First-principles data

G0W0@ωB97X-D3(BJ)//ωB97X-D3(BJ) gives gaseous Ir(acac)(cod) (name: (acetylacetonato)(1,5-cyclooctadiene)iridium) (remark: not checked against measurements) an ionization energy of occupied level 25, counted from the highest, degenerate levels grouped of 16.6 eV, an ionization energy of occupied level 26, counted from the highest, degenerate levels grouped of 16.9 eV, an ionization energy of occupied level 27, counted from the highest, degenerate levels grouped of 17.7 eV, an ionization energy of occupied level 28, counted from the highest, degenerate levels grouped of 17.8 eV, an ionization energy of occupied level 29, counted from the highest, degenerate levels grouped of 19.2 eV and an ionization energy of occupied level 30, counted from the highest, degenerate levels grouped of 19.3 eV. G0W0@ωB97X-D3(BJ)//ωB97X-D3(BJ) predicts that gaseous dmap (name: 1-dimethylamino-2-propoxyl radical) (remark: not checked against measurements) has an ionization energy of occupied level 25, counted from the highest, degenerate levels grouped of 29.8 eV and an ionization energy of occupied level 26, counted from the highest, degenerate levels grouped of 31.0 eV. G0W0@ωB97X-D3(BJ)//ωB97X-D3(BJ) predicts that gaseous IrMeF3 (name: trifluoro(methyl)iridium) (remark: not checked against measurements; a ground state's spin is unsure) has an ionization energy of occupied level 25, counted from the highest, degenerate levels grouped of 35.0 eV, an ionization energy of occupied level 26, counted from the highest, degenerate levels grouped of 35.9 eV and an ionization energy of occupied level 27, counted from the highest, degenerate levels grouped of 36.8 eV. G0W0@ωB97X-D3(BJ)//ωB97X-D3(BJ) predicts that gaseous SiPh(OMe)2 (name: dimethoxo(phenyl)silicon) (remark: not checked against measurements) has an ionization energy of occupied level 25, counted from the highest, degenerate levels grouped of 23.4 eV, an ionization energy of occupied level 26, counted from the highest, degenerate levels grouped of 26.1 eV, an ionization energy of occupied level 27, counted from the highest, degenerate levels grouped of 31.0 eV and an ionization energy of occupied level 28, counted from the highest, degenerate levels grouped of 31.4 eV. G0W0@ωB97X-D3(BJ)//ωB97X-D3(BJ) gives gaseous Ir(iPr-amd)(CO)2 (name: dicarbonyl(N,N'-diisopropylacetamidinato)iridium) (remark: not checked against measurements) an ionization energy of occupied level 25, counted from the highest, degenerate levels grouped of 17.1 eV, an ionization energy of occupied level 26, counted from the highest, degenerate levels grouped of 17.7 eV, an ionization energy of occupied level 27, counted from the highest, degenerate levels grouped of 18.5 eV, an ionization energy of occupied level 28, counted from the highest, degenerate levels grouped of 18.9 eV, an ionization energy of occupied level 29, counted from the highest, degenerate levels grouped of 18.9 eV and an ionization energy of occupied level 30, counted from the highest, degenerate levels grouped of 20.4 eV. G0W0@ωB97X-D3(BJ)//ωB97X-D3(BJ) gives gaseous MoO(Me-amd)2 (name: bis(N,N'-dimethylacetamidinato)oxomolybdenum) (remark: not checked against measurements) an ionization energy of occupied level 25, counted from the highest, degenerate levels grouped of 26.5 eV and an ionization energy of occupied level 26, counted from the highest, degenerate levels grouped of 29.1 eV. G0W0@ωB97X-D3(BJ)//ωB97X-D3(BJ) predicts that gaseous PtF(acac) (name: (acetylacetonato)fluoroplatinum) (remark: not checked against measurements) has an ionization energy of occupied level 25, counted from the highest, degenerate levels grouped of 25.4 eV, an ionization energy of occupied level 26, counted from the highest, degenerate levels grouped of 32.6 eV and an ionization energy of occupied level 27, counted from the highest, degenerate levels grouped of 33.2 eV.